Calculated properties

Compound; Space group; System; Theory; Remark; Result
half-Heusler MnRhSb(110); -; t_film = 10.6 Å; r²SCAN; -; "average nearest-neighbor distance ⟨dNN⟩ 2.585 angstrom; slab thickness between the outermost nuclei 8.703 angstrom; closest atom–atom distance 2.526 angstrom"
Sr2Cu; I4/mcm; (101) surface, 5.1 Å film; r2SCAN+SOC; -; electronic DOS in a window of about ±0.2 eV centered on the Fermi energy 0.850 states/eV per atom
ZrNi6Sb; P4/mmm; -; r²SCAN; -; "cell length a 3.719 angstrom; unit-cell parameter c 7.350 angstrom; mass per unit volume 9.234 g/cc; average nearest-neighbor distance ⟨dNN⟩ 2.609 angstrom; mean separation ⟨d⟩ between zirconium and its 12 closest neighbors 2.626 angstrom"
NaAu3ZrTe4; P-43m; neutral missing Na atom, 36-site supercell, all Δμ = 0 relative to the elemental phases; HSE06; doubtful: it includes the strain energy of another functional's geometry; formation energy E_f 1.80 eV